Computed values

MgHfCr4Ga2 (space group P4/mmm, tetragonal) by r2SCAN+rVV10 -> mh* along the heaviest direction 1.03 m_e, vertical energy spacing from the valence band edge to the next band below 0.03 eV, minimum CB to CB+1 separation ΔE_min around the CBM 0.09 eV, smallest separation ΔE_min to the next band for near-edge hole states 0.00 eV
Ga7As5Se2I2 (space group Imm2, orthorhombic) by r2SCAN+rVV10 (remark: or more) -> mh* along the heaviest direction 50 m_e
SnGeO3 (space group R-3) by r2SCAN -> mh* along the heaviest direction 0.92 m_e, vertical energy spacing from the valence band edge to the next band below 2.19 eV, minimum CB to CB+1 separation ΔE_min around the CBM 0.74 eV, smallest separation ΔE_min to the next band for near-edge hole states 2.00 eV
alpha-tellurium dioxide by r2SCAN -> mh* along the heaviest direction 2.43 m_e, minimum vertical separation between the two highest valence bands near the VBM 0.50 eV, minimum CB to CB+1 separation ΔE_min around the CBM 0.71 eV